Within r2SCAN+rVV10, the etch step (*Si)2(*SiH)Si• + HCl(g) → (*Si)2(*SiH)SiCl + H(g) (the dangling bond taking Cl from HCl) on Si(100)-(2×1), with one H on each dimer atom (1.18 nm² cell) is found to have a zero-point correction to the activation barrier (from the adsorbed state) of -0.13 eV, a zero-point correction to the transition-state energy (relative to the separated reactants) of -0.12 eV, a zero-point correction to the adsorption energy before reaction of 0.01 eV and a zero-point correction to the reaction energy (from the separated reactants to the separated products) of -0.14 eV.